According to the study of doping limits (r2SCAN+rVV10, against HSE06's band edges), ordered CuIn$_{0.5}$Al$_{0.5}$S$_2$ [I-4, #82] has an E$_{CBM}$ − E$_{pin}$ for n-type doping of 0.51 eV and an E$_F$ − E$_V$ at the p-type doping limit of -0.11 eV.

At the the study of doping limits (r2SCAN, against HSE06's band edges) level, Li2Ta4O11 [R-3c] shows an E$_{CBM}$ − E$_{pin}$ for n-type doping of 0.75 eV.

According to the study of doping limits (r2SCAN+rVV10, against HSE06's band edges), CdGaSbTe [Pmn2$_1$, #31] has an E$_{CBM}$ − E$_{pin}$ for n-type doping of -0.01 eV.

According to the study of doping limits (r2SCAN, against HSE06's band edges), AgCuGeHgS$_4$ [I-4, #82] has an E$_{CBM}$ − E$_{pin}$ for n-type doping of 0.125 eV and an E$_F$ − E$_V$ at the p-type doping limit of 0.55 eV.

According to the study of doping limits (r2SCAN, against HSE06's band edges), O$_{20}$Sn$_9$Ti [C2/m, #12] has an E$_{CBM}$ − E$_{pin}$ for n-type doping of -1.59 eV, an E$_F$ − E$_V$ at the p-type doping limit of 0.89 eV and a lower of the n-type and p-type doping limits of -1.59 eV.

According to the study of doping limits (r2SCAN+rVV10, against HSE06's band edges), AgCuIn$_2$S$_4$ [I-4, #82] has an E$_{CBM}$ − E$_{pin}$ for n-type doping of 0.00 eV and an E$_F$ − E$_V$ at the p-type doping limit of 0.04 eV.

According to the study of doping limits (r2SCAN, against HSE06's band edges), Al$_2$BaTe$_4$ [P4/nbm, #125] has an E$_{CBM}$ − E$_{pin}$ for n-type doping of -0.07 eV, an E$_F$ − E$_V$ at the p-type doping limit of 0.12 eV and a higher of the two doping limits, each measured into the gap from its band edge of 0.12 eV.

At the the study of doping limits (r2SCAN, against HSE06's band edges) level, zincblende magnesium telluride shows an E$_{CBM}$ − E$_{pin}$ for n-type doping of -0.12 eV, an E$_F$ − E$_V$ at the p-type doping limit of 0.23 eV and a higher of the two doping limits, each measured into the gap from its band edge of 0.23 eV.

At the the study of doping limits (r2SCAN, against HSE06's band edges) level, Cu$_2$S$_2$SeSi [Cmc2$_1$, #36] shows an E$_{CBM}$ − E$_{pin}$ for n-type doping of 1.04 eV, an E$_F$ − E$_V$ at the p-type doping limit of -0.44 eV and a lower of the n-type and p-type doping limits of -0.44 eV.

At the the study of doping limits (r2SCAN+rVV10, against HSE06's band edges) level, Cs3NbCl8 [P63mc] shows an E$_{CBM}$ − E$_{pin}$ for n-type doping of -0.23 eV.

At the the study of doping limits (r2SCAN+rVV10, against HSE06's band edges) level, CaCN$_2$ (calcium cyanamide) [R-3m, #166] shows an E$_{CBM}$ − E$_{pin}$ for n-type doping of -0.01 eV and an E$_F$ − E$_V$ at the p-type doping limit of 0.82 eV.

According to the study of doping limits (r2SCAN, against HSE06's band edges), zinc-blende beryllium selenide [F-43m, #216] has an E$_{CBM}$ − E$_{pin}$ for n-type doping of 0.39 eV and an E$_F$ − E$_V$ at the p-type doping limit of -0.69 eV.

At the the study of doping limits (r2SCAN, against HSE06's band edges) level, HfO$_2$ (hafnium dioxide) [Pbcn, #60] shows an E$_{CBM}$ − E$_{pin}$ for n-type doping of 0.24 eV and an E$_F$ − E$_V$ at the p-type doping limit of 1.17 eV.

According to the study of doping limits (r2SCAN, against HSE06's band edges), InS$_6$Sm$_3$ [Pnnm, #58] has an E$_{CBM}$ − E$_{pin}$ for n-type doping of -0.44 eV and an E$_F$ − E$_V$ at the p-type doping limit of 0.21 eV.

At the the study of doping limits (r2SCAN, against HSE06's band edges) level, Ca$_3$Ga$_2$P$_4$ [C2/c, #15] shows an E$_{CBM}$ − E$_{pin}$ for n-type doping of 0.28 eV, an E$_F$ − E$_V$ at the p-type doping limit of -0.37 eV and a lower of the n-type and p-type doping limits of -0.37 eV.

At the the study of doping limits (r2SCAN, against HSE06's band edges) level, tetragonal yttrium sulfide fluoride shows an E$_{CBM}$ − E$_{pin}$ for n-type doping of -1.28 eV and an E$_F$ − E$_V$ at the p-type doping limit of 0.12 eV.

At the the study of doping limits (r2SCAN+rVV10, against HSE06's band edges) level, CuScSe$_2$ [C2/m, #12] shows an E$_{CBM}$ − E$_{pin}$ for n-type doping of 0.956 eV and an E$_F$ − E$_V$ at the p-type doping limit of -0.15 eV.

According to the study of doping limits (r2SCAN+rVV10, against HSE06's band edges), HgMg$_2$Te$_3$ [Cc, #9] has an E$_{CBM}$ − E$_{pin}$ for n-type doping of 0.30 eV and an E$_F$ − E$_V$ at the p-type doping limit of 0.25 eV.

At the the study of doping limits (r2SCAN, against HSE06's band edges) level, Zn3In2O6 [P1] shows an E$_{CBM}$ − E$_{pin}$ for n-type doping of -0.41 eV and an E$_F$ − E$_V$ at the p-type doping limit of 1.89 eV.

At the the study of doping limits (r2SCAN+rVV10, against HSE06's band edges) level, AsBiS$_3$ [Pnma, #62] shows an E$_{CBM}$ − E$_{pin}$ for n-type doping of 0.601 eV.

At the the study of doping limits (r2SCAN, against HSE06's band edges) level, ordered Ta$_{0.5}$Nb$_{0.5}$O$_2$ [C2/m, #12] shows an E$_{CBM}$ − E$_{pin}$ for n-type doping of 0.06 eV.

At the the study of doping limits (r2SCAN+rVV10, against HSE06's band edges) level, Bi$_2$GeSe$_4$ [R-3m, #166] shows an E$_{CBM}$ − E$_{pin}$ for n-type doping of 0.37 eV and an E$_F$ − E$_V$ at the p-type doping limit of 0.52 eV.

According to the study of doping limits (r2SCAN, against HSE06's band edges), Ga2SiS [I-42d] has an E$_{CBM}$ − E$_{pin}$ for n-type doping of 0.57 eV and an E$_F$ − E$_V$ at the p-type doping limit of 0.46 eV.

At the the study of doping limits (r2SCAN, against HSE06's band edges) level, AlInMgTe$_4$ [I-4, #82] shows an E$_{CBM}$ − E$_{pin}$ for n-type doping of 0.52 eV and an E$_F$ − E$_V$ at the p-type doping limit of 0.81 eV.